Computed values

Compound  System  Functional  Remark  Gallium-71 quadrupolar coupling C_Q [MHz]  Electric-field-gradient (EFG) asymmetry η
a-InGaZnO₄ (low density, 5.53 g/cc)  Ga atom (bonded to 5 O; 3.78 Å from the defect) at interstitial H (charge -1; as H on metal; nearest metals In at 1.9 Å, In at 2.3 Å, Ga at 3.2 Å, In at 3.2 Å and In at 3.3 Å)  r2SCAN  such values missed their lab check; a learned potential made the glass; usually not the lowest form at this charge; the sign means little, as η is near 1  6.4  0.92